gas-phase ligand exchange via proton transfer In(CH₃)₃ + CH₃CH(CH₃)OH → In(CH₃CH(CH₃)O)(CH₃)₂ + CH₄; transition-state theory with Eckart tunneling on PBE0-D3(BJ)//ωB97X-D3(BJ) (remark: the same calculation in ωB97M-V missed its lab check on rates); log10 of the rate constant in cm³ molecule⁻¹ s⁻¹ (100 °C, high-pressure limit): -18.8; log10 of the rate constant in cm³ molecule⁻¹ s⁻¹ (200 °C, high-pressure limit): -18.2; log10 of the rate constant in cm³ molecule⁻¹ s⁻¹ (300 °C, high-pressure limit): -17.8; log10 of the rate constant in cm³ molecule⁻¹ s⁻¹ (400 °C, high-pressure limit): -17.4